Calculations on aqueous-phase [Ti(C<sub>6</sub>H<sub>13</sub>NO<sub>3</sub>)(OH)<sub>2</sub>] (distorted octahedral, singlet, ligand bound by 2 alcohol O, 1 alcohol OH and 1 amine N, protonated at coordinated alcohol O; ligand, in any protonation state: triethanolamine) with ωB97M-V/SMD//B3LYP-D4 with no outer waters yield a lowest Wiberg bond order from Ti to the ligand's alcohol O of 0.82, a highest Wiberg bond order from Ti to the ligand's alcohol O of 0.83, a Wiberg bond index between Ti and the ligand's alcohol OH of 0.21, a Wiberg bond order of the Ti–N(amine) bond of 0.30, a minimum titanium–hydroxide Wiberg bond index of 0.87 and a max. WBI(Ti–OH) of 0.88.